DFT results

Task: estimate the DD-PBE0 on HSE06 geometries result for the vacancy-tungsten pair (Vac(O)–W(Hf)) in monoclinic HfO₂ (charge -1, spin 3/2, on the O site with 3 Hf at a mean 2.08 Å, about C1 symmetry, nucleus: Hf with 6 O at 2.04 to 2.25 Å, 2.95 Å from the atom with the most spin) (remark: hardly checked against measurements for such a metal; the isotropic part lacks core polarization).
Answer: Hf-177 isotropic HFCC -15.1 MHz and ¹⁷⁷Hf anisotropic hyperfine parameter b (A∥ = a + 2b) 0.55 MHz